DFT results

Ag2Cr2TiSe6 (P-31m)
functional: MACE-MPA-0 (machine-learned potential)
C$_{44}$: 3.30 GPa
Poisson's ratio from the Hill-averaged bulk and shear moduli: 0.419

ordered TiAuAl$_{1.5}$Ga$_{0.5}$ (Fmmm, #69)
functional: r2SCAN
formation energy from the elements: -0.52 eV atom⁻¹

Rh$_{2}$Mg$_{2}$Sn (P$\bar{3}$m1, #164)
functional: r2SCAN+SOC
cell volume per atom: 18.4 Å³ per atom

Ti$_{3}$Ru$_{4}$Sb (R$\bar{3}$m, #166)
functional: BEEF-vdW
cell volume per atom: 15.2 Å³ per atom

ScFeO$_{3}$ (P4mm, #99)
functional: HSE06
calculated band-gap energy: 3.81 eV

Rh (Fm-3m), +1.2% uniaxial strain along [111]
functional: TM
near-Fermi-level density of states (DOS, window half-width ≈ 0.2 eV): 1.337 states/eV per atom
Fermi velocity averaged over the Fermi surface: 5.955 10⁵ m/s
strain energy: 3.151 meV per atom
σ$_{uniaxial}$ (tensile > 0): 6.063 GPa

Zn$_{6}$S$_{3}$Se$_{2}$Te (R3m, #160)
functional: MS0
hole conductivity effective mass (directional harmonic mean): 0.308 m₀

In$_{3}$Ga$_{4}$N$_{6}$As (Cm, #8)
functional: PET-OMat-S (machine-learned potential)
bulk elastic modulus: 119 GPa

ZrW$_{2}$VC$_{4}$ (C2/m, #12)
functional: r2SCAN
calculated band-gap energy: 0.00 eV

TiV$_{3}$C$_{3}$ (R3m, #160)
functional: PBEsol
formation energy from the elements: -0.57 eV atom⁻¹

Ga$_{2}$AlB$_{2}$P$_{5}$ (R3m, #160), uniaxial strain ∥ [0001]: -2%
functional: PET-OMAD-S (machine-learned potential)
cell volume per atom: 16.4 Å³ per atom

VW$_{7}$ (P4/mmm, #123)
functional: HSE12
remark: without LO-TO splitting
ω$_{max}$(Γ): 307 cm^-1